According to r2SCAN, LaZn2GaGe (Imm2) has a shear elastic modulus of 41.3 GPa, an E-modulus of 105 GPa, a lateral contraction ratio ν of 0.28, a ρ of 6.98 g/cm3, a bulk modulus (K) of 78.3 GPa and an elastic anisotropy index Aᵁ of 0.13.
According to r2SCAN, Sc3S4 (I4/mmm) has a shear elastic modulus of 60.4 GPa, an E-modulus of 148 GPa, a lateral contraction ratio ν of 0.22, a ρ of 3.17 g/cm3, a bulk modulus (K) of 89.2 GPa and an elastic anisotropy index Aᵁ of 0.53.
At the r2SCAN level, PtCuAu6 (P4/mmm) shows a shear elastic modulus of 24.9 GPa, an E-modulus of 71.2 GPa, a lateral contraction ratio ν of 0.43, a ρ of 18.1 g/cm3, a bulk modulus (K) of 167 GPa and an elastic anisotropy index Aᵁ of 0.96.
At the r²SCAN+U level, Sr3Ta2MoO9 (P-3m1) shows a shear elastic modulus of 88.1 GPa, an E-modulus of 228 GPa, a lateral contraction ratio ν of 0.29, a ρ of 7.24 g/cm3, a bulk modulus (K) of 182 GPa and an elastic anisotropy index Aᵁ of 0.86.
According to r2SCAN, Cs2Pb(NO3)2Cl2 (I4_1/amd) has a shear elastic modulus of 9.8 GPa, an E-modulus of 25.8 GPa, a lateral contraction ratio ν of 0.32, a ρ of 4.14 g/cm3, a bulk modulus (K) of 23.0 GPa and an elastic anisotropy index Aᵁ of 0.97.
According to r2SCAN, Bi2ScInO6 (R3) has a shear elastic modulus of 36.6 GPa, an E-modulus of 96.2 GPa, a lateral contraction ratio ν of 0.32, a ρ of 7.91 g/cm3, a bulk modulus (K) of 82.5 GPa and an elastic anisotropy index Aᵁ of 1.8.
According to r²SCAN+U, Mg2Ti4O9 (P-3c1) has a shear elastic modulus of 90.2 GPa, an E-modulus of 234 GPa, a lateral contraction ratio ν of 0.30, a ρ of 4.13 g/cm3, a bulk modulus (K) of 191 GPa and an elastic anisotropy index Aᵁ of 0.14.
According to r²SCAN+rVV10, La2BiCuSe5 (Cmc21) has a shear elastic modulus of 31.9 GPa, an E-modulus of 83.2 GPa, a lateral contraction ratio ν of 0.30, a ρ of 6.93 g/cm3, a bulk modulus (K) of 70.2 GPa and an elastic anisotropy index Aᵁ of 0.57.
According to r2SCAN, Pb3Ga10GeO20 (C2/m) has a shear elastic modulus of 49.8 GPa, an E-modulus of 130 GPa, a lateral contraction ratio ν of 0.31, a ρ of 6.42 g/cm3, a bulk modulus (K) of 111 GPa and an elastic anisotropy index Aᵁ of 0.35.
According to r2SCAN, FeNi3 (P6_3/mmc) has a shear elastic modulus of 98.0 GPa, an E-modulus of 255 GPa, a lateral contraction ratio ν of 0.30, a ρ of 8.89 g/cm3, a bulk modulus (K) of 212 GPa and an elastic anisotropy index Aᵁ of 0.20.
In experiments on Hf3AlC2 (P63/mmc), the density is 10.65 g/cm³ (theoretical density from lattice parameters). At the r2SCAN level, Hf3AlC2 MAX phase shows a shear elastic modulus of 131 GPa, an E-modulus of 311 GPa, a lateral contraction ratio ν of 0.19, a ρ of 10.6 g/cm3, a bulk modulus (K) of 164 GPa and an elastic anisotropy index Aᵁ of 0.04.
At the r2SCAN level, Zr3Cu4P2 (P-62m) shows a shear elastic modulus of 83.1 GPa, an E-modulus of 212 GPa, a lateral contraction ratio ν of 0.28, a ρ of 7.31 g/cm3, a bulk modulus (K) of 159 GPa and an elastic anisotropy index Aᵁ of 0.56.
According to r2SCAN, Nd3Cu4Sn4 (Immm) has a shear elastic modulus of 53.7 GPa, an E-modulus of 133 GPa, a lateral contraction ratio ν of 0.24, a ρ of 8.05 g/cm3, a bulk modulus (K) of 83.4 GPa and an elastic anisotropy index Aᵁ of 0.13.
At the r2SCAN level, WPd4 (R-3m) shows a shear elastic modulus of 30.3 GPa, an E-modulus of 86.7 GPa, a lateral contraction ratio ν of 0.43, a ρ of 13.5 g/cm3, a bulk modulus (K) of 209 GPa and an elastic anisotropy index Aᵁ of 40.
Experimentally, ScSi (CrB type, Cmcm) has a density of 3.36 g/cm³. According to r2SCAN, scandium monosilicide (ScSi) (Pnma) has a shear elastic modulus of 80.1 GPa, an E-modulus of 192 GPa, a lateral contraction ratio ν of 0.20, a ρ of 3.36 g/cm3, a bulk modulus (K) of 107 GPa and an elastic anisotropy index Aᵁ of 0.20.
According to r2SCAN, BaTi6O13 (P-1) has a shear elastic modulus of 70.0 GPa, an E-modulus of 180 GPa, a lateral contraction ratio ν of 0.28, a ρ of 4.56 g/cm3, a bulk modulus (K) of 136 GPa and an elastic anisotropy index Aᵁ of 0.18.
At the r2SCAN level, CaYPdPt (Amm2) shows a shear elastic modulus of 30.1 GPa, an E-modulus of 80.1 GPa, a lateral contraction ratio ν of 0.33, a ρ of 7.94 g/cm3, a bulk modulus (K) of 77.9 GPa and an elastic anisotropy index Aᵁ of 0.62.
At the r2SCAN level, Y3Mg3CuAgAu (P-6) shows a shear elastic modulus of 24.9 GPa, an E-modulus of 66.4 GPa, a lateral contraction ratio ν of 0.33, a ρ of 5.80 g/cm3, a bulk modulus (K) of 66.6 GPa and an elastic anisotropy index Aᵁ of 1.2.
According to r2SCAN, LiMgAuSn (F-43m) has a shear elastic modulus of 20.0 GPa, an E-modulus of 54.9 GPa, a lateral contraction ratio ν of 0.37, a ρ of 7.92 g/cm3, a bulk modulus (K) of 70.7 GPa and an elastic anisotropy index Aᵁ of 12.
According to r²SCAN+rVV10, K6CdTe4 (P63mc) has a shear elastic modulus of 7.1 GPa, an E-modulus of 18.5 GPa, a lateral contraction ratio ν of 0.30, a ρ of 3.29 g/cm3, a bulk modulus (K) of 13.5 GPa and an elastic anisotropy index Aᵁ of 1.3.
In experiments on TiBe12 (I4/mmm), the shear modulus is 127 GPa (ceramic, ultrasonic velocity), the Young's modulus is 282 GPa (D2b), the Poisson's ratio is 0.099 (D2b), the density is 2.29 g/cm³ (polycrystal, pressed sample, 100% dense) and the bulk modulus is 134 GPa (298 K, adiabatic). According to r2SCAN, titanium dodecaberyllide (TiBe12) (I4/mmm) has a shear elastic modulus of 144 GPa, an E-modulus of 315 GPa, a lateral contraction ratio ν of 0.09, a ρ of 2.33 g/cm3, a bulk modulus (K) of 129 GPa and an elastic anisotropy index Aᵁ of 0.10.
According to r2SCAN, Ca2PdCu4Ga3 (P-4m2) has a shear elastic modulus of 17.1 GPa, an E-modulus of 47.9 GPa, a lateral contraction ratio ν of 0.40, a ρ of 6.23 g/cm3, a bulk modulus (K) of 78.2 GPa and an elastic anisotropy index Aᵁ of 2.2.
According to r2SCAN, Y3AuAl2 (P4/mmm) has a shear elastic modulus of 30.5 GPa, an E-modulus of 80.1 GPa, a lateral contraction ratio ν of 0.31, a ρ of 6.10 g/cm3, a bulk modulus (K) of 71.9 GPa and an elastic anisotropy index Aᵁ of 3.7.
At the r²SCAN+U level, Nb2MoO6 (P2/c) shows a shear elastic modulus of 89.6 GPa, an E-modulus of 232 GPa, a lateral contraction ratio ν of 0.29, a ρ of 5.84 g/cm3, a bulk modulus (K) of 178 GPa and an elastic anisotropy index Aᵁ of 0.57.
According to r2SCAN, ordered Ca2Mg0.5Zn2.5 (P4/mmm) has a shear elastic modulus of 24.1 GPa, an E-modulus of 60.0 GPa, a lateral contraction ratio ν of 0.24, a ρ of 3.70 g/cm3, a bulk modulus (K) of 38.9 GPa and an elastic anisotropy index Aᵁ of 0.88.
At the r2SCAN level, BaLaAg10 (Pmmm) shows a shear elastic modulus of 21.8 GPa, an E-modulus of 59.2 GPa, a lateral contraction ratio ν of 0.36, a ρ of 8.54 g/cm3, a bulk modulus (K) of 70.3 GPa and an elastic anisotropy index Aᵁ of 0.11.
At the r2SCAN level, ordered Sr0.5Ca0.5NiIn2 (Amm2) shows a shear elastic modulus of 31.3 GPa, an E-modulus of 79.2 GPa, a lateral contraction ratio ν of 0.27, a ρ of 6.55 g/cm3, a bulk modulus (K) of 53.8 GPa and an elastic anisotropy index Aᵁ of 0.72.
At the r2SCAN level, CaPd5Si2 (Immm) shows a shear elastic modulus of 50.5 GPa, an E-modulus of 134 GPa, a lateral contraction ratio ν of 0.33, a ρ of 7.86 g/cm3, a bulk modulus (K) of 125 GPa and an elastic anisotropy index Aᵁ of 0.58.
At the r2SCAN level, Zn2O(SO4) (C2/m) shows a shear elastic modulus of 28.1 GPa, an E-modulus of 73.4 GPa, a lateral contraction ratio ν of 0.31, a ρ of 4.06 g/cm3, a bulk modulus (K) of 48.4 GPa and an elastic anisotropy index Aᵁ of 2.9.
According to r²SCAN+U, NiCr2V3(PO4)6 (P1) has a shear elastic modulus of 58.8 GPa, an E-modulus of 157 GPa, a lateral contraction ratio ν of 0.33, a ρ of 3.51 g/cm3, a bulk modulus (K) of 156 GPa and an elastic anisotropy index Aᵁ of 0.10.
At the r2SCAN level, BaSrYSbO6 (F-43m) shows a shear elastic modulus of 69.5 GPa, an E-modulus of 179 GPa, a lateral contraction ratio ν of 0.29, a ρ of 6.02 g/cm3, a bulk modulus (K) of 142 GPa and an elastic anisotropy index Aᵁ of 0.71.
According to r2SCAN, BaCuBS3 (C2/m) has a shear elastic modulus of 12.4 GPa, an E-modulus of 33.0 GPa, a lateral contraction ratio ν of 0.34, a ρ of 3.86 g/cm3, a bulk modulus (K) of 30.6 GPa and an elastic anisotropy index Aᵁ of 7.4.